First-principles data

## La2CdIn5 [I4/mmm]
r2SCAN results
field gradient Vzz (La): 0.31 ×10²¹ V/m²
field gradient's asymmetry (La): 0.98
quadrupole coupling size (La): 1.57 MHz
highest NQR line (La): 0.302 MHz
field gradient Vzz (Cd): 4.31 ×10²¹ V/m²
field gradient's asymmetry (Cd): 0.00

## Al8TiLa3 [R3m]
r2SCAN results
field gradient Vzz (Ti): 0.02 ×10²¹ V/m²

## Ag3GaP2O8 [C2/m]
r2SCAN results
field gradient Vzz (Ga): 1.83 ×10²¹ V/m²
field gradient's asymmetry (Ga): 0.42
quadrupole coupling size (Ga): 7.55 MHz
highest NQR line (Ga): 3.89 MHz
field gradient Vzz (P): -0.87 ×10²¹ V/m²
field gradient's asymmetry (P): 0.15

## CoNa4Br6 [Cc]
r²SCAN+U+rVV10 results
field gradient Vzz (Co): -0.94 ×10²¹ V/m²
field gradient's asymmetry (Co): 0.34
quadrupole coupling size (Co): 9.52 MHz
highest NQR line (Co): 2.02 MHz

## BaSi(PO4)2 [C2/m]
r2SCAN results
field gradient Vzz (P): -2.45 ×10²¹ V/m²
field gradient's asymmetry (P): 0.01

## MnFe2Pd9 [P4/mmm]
r2SCAN results
field gradient Vzz (Mn): 0.23 ×10²¹ V/m²
field gradient's asymmetry (Mn): 0.00
quadrupole coupling size (Mn): 1.84 MHz
highest NQR line (Mn): 0.551 MHz
field gradient Vzz (Fe): -0.10 ×10²¹ V/m²
field gradient's asymmetry (Fe): 0.00

## Cu4MgY [F-43m]
r2SCAN results
field gradient Vzz (Y): 0.00 ×10²¹ V/m²
field gradient Vzz (Mg): 0.00 ×10²¹ V/m²
field gradient Vzz (Cu): -4.46 ×10²¹ V/m²
field gradient's asymmetry (Cu): 0.00
quadrupole coupling size (Cu): 23.7 MHz
highest NQR line (Cu): 11.9 MHz

## Al3FeLa2 [P63/mmc]
r2SCAN results
field gradient Vzz (La): 13.0 ×10²¹ V/m²
field gradient's asymmetry (La): 0.01
quadrupole coupling size (La): 65.0 MHz
highest NQR line (La): 13.9 MHz
field gradient Vzz (Fe): -3.73 ×10²¹ V/m²
field gradient's asymmetry (Fe): 0.07

## GaTi6C3 [P21/m]
r2SCAN results
field gradient Vzz (Ga): 9.42 ×10²¹ V/m²
field gradient's asymmetry (Ga): 0.82
quadrupole coupling size (Ga): 39.0 MHz
highest NQR line (Ga): 21.6 MHz

## Au5NbZr6 [Cmmm]
r2SCAN results
field gradient Vzz (Nb): -0.83 ×10²¹ V/m²
field gradient's asymmetry (Nb): 0.15
quadrupole coupling size (Nb): 6.42 MHz
highest NQR line (Nb): 1.07 MHz

## C30H28N2NiS4 [P-1]
r²SCAN+rVV10 results
field gradient Vzz (N): -7.12 ×10²¹ V/m²
field gradient's asymmetry (N): 0.04
quadrupole coupling size (N): 3.52 MHz
highest NQR line (N): 2.68 MHz
field gradient Vzz (Ni): -16.3 ×10²¹ V/m²
field gradient's asymmetry (Ni): 0.10

## In6MgCa2 [P-3m1]
r2SCAN results
field gradient Vzz (Ca): 0.81 ×10²¹ V/m²
field gradient's asymmetry (Ca): 0.00
quadrupole coupling size (Ca): 0.799 MHz
highest NQR line (Ca): 0.171 MHz
field gradient Vzz (Mg): -0.60 ×10²¹ V/m²
field gradient's asymmetry (Mg): 0.00